We ran r2SCAN ΔSCF on r2SCAN+rVV10 geometries on a surface Mg atom (bonded to 5 O, and to Cl of the adsorbate; 0.3 Å above the adsorbate-free surface's top heavy atom) beside reacted SiMe3Cl (split into C3H9Si (on O) and Cl (on Mg)) on bare MgO(100) (coverage 0.71 per nm²) (remark: its lab check passed, but had no case like this; other products may be lower) and found that its Mg 2p3/2 binding energy shift relative to the substrate peak is 0.26 eV, its initial-state contribution to the Mg 2p3/2 core-level shift relative to the substrate peak is 0.07 eV and its Mg 2p3/2 core-level shift from the substrate line (final-state part only) is 0.19 eV.